[r2SCAN+rVV10] a free-standing (001) film of 6 cation layers cut from non-polar orthorhombic (Pbcn) Hf0.5Zr0.5O2, indexed on a 5.0 × 5.7 × 5.2 Å cell, Hf and Zr in alternate planes, with 1 H2O taken up on each face per 28 Å² cell (remark: this method missed its lab check): surface energy σ (mean of both faces, relative to the crystal and free H2O at 0 K) = 0.84 J m-2, E_ads per H2O on the clean slab (negative if exothermic) = -1.928 eV
[PBEsol on r2SCAN+rVV10 geometries] (010)-oriented freestanding β-Ga2O3 (C2/m) film 10 cation layers thick, indexed on a 12.2 × 3.0 × 5.8 Å cell, bare (remark: not checked against measurements): surface energy σ (mean of both faces) = 1.36 J m-2, energy relative to the bulk β (C2/m) phase = 293.8 meV per cation, absolute vacuum-level difference between the two surfaces = 0.00 eV
[r2SCAN+rVV10 on rescaled PBEsol geometries] NiAl (Pm-3m, cubic), (3 -1 1)-oriented surface, unreconstructed, vicinal to Al-ended (100), third lowest-energy edge termination in PBEsol at midway chemical potentials, whose least coordinated atom is Al with 4 neighbours, with 1 more Al atom per period than the crystal and its terraces would have (remark: not checked against measurements; run without spin, though a magnetic state lies lower): surface energy σ (chemical potentials midway between the pure elements' limits) = 2.95 J m-2
[r2SCAN on r2SCAN+rVV10 geometries] antipolar Pbca HfO2 (100) slab in vacuum (7 cation layers), indexed on a 10.0 × 5.2 × 5.0 Å cell, bare (remark: not checked against measurements): surface energy σ (mean of both faces) = 2.18 J m-2, E − E(bulk monoclinic P21/c) = 554.5 meV per cation, total energy of the corresponding bulk phase relative to the bulk m-phase (P21/c) = 44.1 meV per cation, absolute vacuum-level difference between the two surfaces = 0.21 eV